Calculated properties

compound	case	theory	remark	adsorbed-product state energy with respect to the isolated reactants [eV]	energy of the separated products relative to the separated reactants [eV]	byproduct desorption energy, E$_{des}$ [eV]
a-SiO$_2$ (4.1 OH/nm²)	reaction O-H* + SiMe3(NEt2) → O-SiMe3* + HNEt2 (SiMe3(NEt2) = (diethylamino)trimethylsilane), 1.45 nm² cell	HSE06-D3(BJ)//r2SCAN+rVV10	not checked against measurements; one patch of a glass that a learned potential made; the reference surface relaxed to a lower form; the slab has a lower form	-1.67	-1.04	0.64